r2SCAN run on Sr2Hf7O16 [R-3] finished: energy of the self-trapped hole level above the valence band maximum = 1.81 eV, E_ST(h⁺) = 0.62 eV, O-centered hole polaron level depth = 1.81 eV
r2SCAN run on KGa(SO4)2 [C2/m] finished: energy of the self-trapped hole level above the valence band maximum = 2.54 eV, E_ST(h⁺) = 0.948 eV